HSE06 at r²SCAN's lattice run on elemental silicon (Si), O–As complex (O_i–As_Si), charge state +1, Cs symmetry finished: mean O–Si distance over 2 neighbors of the defect O atom in a 64-site cell with one k-point = 1.611 Å